Calculated properties

1. the gas-phase reaction W(OMe)5 → WH(OMe)4 + HCHO: transition-state theory on r2SCAN-D4//PBE0-D3(BJ) (remark: not checked against measurements; the saddle lies below the separated products; the functionals disagree widely) decadic logarithm of k∞ in s⁻¹ at a temperature of 400 °C 0.9
2. gas-phase reaction GaMe2(iPr) → GaHMe2 + propene: transition-state theory on ωB97M-V//PBE0-D3(BJ) (remark: not checked against measurements) decadic logarithm of k∞ in s⁻¹ at a temperature of 300 °C -1.0, decadic logarithm of k∞ in s⁻¹ at a temperature of 400 °C 1.1